LaNiP [P6_3/mmc] | HSE06 | calculated band-gap energy: 0.0 eV
SbTeI [P3m1] | G0W0 with spin-orbit coupling | calculated band-gap energy: 0.9 eV [expt.: SbTeI (phase not stated): optical gap 1.28 eV (in the basal plane, light polarised E perpendicular to c)]
half-Heusler YPtBi | r2SCAN | calculated band-gap energy: 0.0 eV
Ti5Sb3Se [P6_3/mcm] | PBEsol | calculated band-gap energy: 0.0 eV
CsYZnTe2S [Cmcm] | r2SCAN | calculated band-gap energy: 1.7 eV
BaCuThPS2 [Cmcm] | HSE06 | calculated band-gap energy: 1.3 eV
CdZnTe2 [I-42d] | HSE06 | calculated band-gap energy: 1.8 eV
MgBe4CdAs4 [R-3m] | HSE06 | calculated band-gap energy: 0.2 eV
BaCu2SnS4 [Ama2] | HSE06 | calculated band-gap energy: 2.0 eV [expt.: BaCu2SnS4 (trigonal, P31): band gap 1.88 eV]
Tl3Be2Br11 [P321] | DD-RSH-CAM with spin-orbit coupling | calculated band-gap energy: 2.5 eV
BaMg(CO3)2 [P6_3/m] | DD-r2SCANH with spin-orbit coupling | calculated band-gap energy: 8.5 eV
NbSe2ICl [P-1] | HSE06 | calculated band-gap energy: 1.8 eV